r2SCAN+SOC run on Ti7WSn2C4P2 (Aem2), far pair finished: density of electronic states g(E) within roughly 0.4 eV on either side of the Fermi level = 0.413 states/eV per atom
GGA-PBEsol run on TaFe (No. 221), substitutional vanadium impurity at the Ta site, substitution level 1/16 finished: density of electronic states g(E) within roughly 0.4 eV on either side of the Fermi level = 0.859 states/eV per atom, electron spin polarization in an energy window around EF = 56.36 %, total spin magnetic moment of the cell = 14.21 μ_B, maximum local spin moment = 1.083 μ_B
r²SCAN run on γ-trititanium pentaoxide (No. 15), substitutional P impurity at the O site (PO) (site 1 of 3), substitution level 1/20 finished: density of electronic states g(E) within roughly 0.4 eV on either side of the Fermi level = 0.602 states/eV per atom
GGA-PBEsol run on Ni3Bi2Se2 (No. 199), neutral Se vacancy (VSe), 28-atom supercell finished: density of electronic states g(E) within roughly 0.4 eV on either side of the Fermi level = 0.456 states/eV per atom
rMS-RPBEl run on La2Pt6PdB (No. 166) finished: density of electronic states g(E) within roughly 0.4 eV on either side of the Fermi level = 0.538 states/eV per atom
v2-sregTM run on YZnGa2 (No. 123) finished: density of electronic states g(E) within roughly 0.4 eV on either side of the Fermi level = 0.343 states/eV per atom
GGA-PBEsol run on Y8As4PSe3 (R-3m), neutral Se-on-As antisite (site 2 of 2), 32-atom cell finished: density of electronic states g(E) within roughly 0.4 eV on either side of the Fermi level = 0.309 states/eV per atom
r²SCAN run on V5W4 (No. 139), substitutional Ti impurity at the vanadium site (Ti_V) (8-fold site), substitution level 1/15 finished: density of electronic states g(E) within roughly 0.4 eV on either side of the Fermi level = 1.040 states/eV per atom
r2SCAN+D3(BJ) run on W2V2S7Se (P3m1) finished: density of electronic states g(E) within roughly 0.4 eV on either side of the Fermi level = 0.145 states/eV per atom, electron spin polarization in an energy window around EF = -48.10 %, maximum local spin moment = 0.940 μ_B
HSE run on TaSi7C8 (No. 160) finished: density of electronic states g(E) within roughly 0.4 eV on either side of the Fermi level = 0.100 states/eV per atom
MS-PBEl run on Hf2RuRh (No. 225) finished: density of electronic states g(E) within roughly 0.4 eV on either side of the Fermi level = 0.734 states/eV per atom
GGA-PBEsol run on LaPdZnGe2 (I-4m2), Ni substituting for Zn, 1 in 5 finished: density of electronic states g(E) within roughly 0.4 eV on either side of the Fermi level = 0.350 states/eV per atom
rev-vdW-DF2 run on MgSc4C2S (No. 187), neutral S vacancy (VS), 32-atom supercell finished: density of electronic states g(E) within roughly 0.4 eV on either side of the Fermi level = 0.606 states/eV per atom
HSE06+D3(BJ) run on AgS2 (No. 69) finished: density of electronic states g(E) within roughly 0.4 eV on either side of the Fermi level = 0.113 states/eV per atom
r²SCAN run on Co3Cu2 (No. 8), substitutional Zn impurity at the Cu site (ZnCu) (next to 10 Co and 2 Cu), substitution level 1/12 finished: density of electronic states g(E) within roughly 0.4 eV on either side of the Fermi level = 0.740 states/eV per atom, electron spin polarization in an energy window around EF = -63.52 %, total spin magnetic moment of the cell = 32.95 μ_B, maximum local spin moment = 1.953 μ_B
HSE run on AuCu2AlS4 (No. 121) finished: density of electronic states g(E) within roughly 0.4 eV on either side of the Fermi level = 0.482 states/eV per atom
r²SCAN run on Sn6Ge5Si (No. 156), neutral Ge vacancy (VGe) (site 2 of 5), 36-atom supercell finished: density of electronic states g(E) within roughly 0.4 eV on either side of the Fermi level = 0.195 states/eV per atom
r²SCAN run on Ba5P3 (No. 193) finished: density of electronic states g(E) within roughly 0.4 eV on either side of the Fermi level = 0.338 states/eV per atom
r²SCAN run on vanadyl molybdate (No. 8) finished: density of electronic states g(E) within roughly 0.4 eV on either side of the Fermi level = 0.215 states/eV per atom
TM run on MoIr3O8 (R-3) finished: density of electronic states g(E) within roughly 0.4 eV on either side of the Fermi level = 0.373 states/eV per atom
HSE run on Zr2ZnSi (No. 5), substitutional Mo impurity at the Zr site (MoZr) (next to 3 Si and 4 Zn), substitution level 1/14 finished: density of electronic states g(E) within roughly 0.4 eV on either side of the Fermi level = 0.452 states/eV per atom
HSE12s run on TiMoSi3C5 (No. 156) finished: density of electronic states g(E) within roughly 0.4 eV on either side of the Fermi level = 0.237 states/eV per atom
HISS run on AuCu14Al (Amm2) finished: density of electronic states g(E) within roughly 0.4 eV on either side of the Fermi level = 0.214 states/eV per atom
r²SCAN run on Hf2CN (R3m), B substituting for C, 1 in 7 finished: density of electronic states g(E) within roughly 0.4 eV on either side of the Fermi level = 0.311 states/eV per atom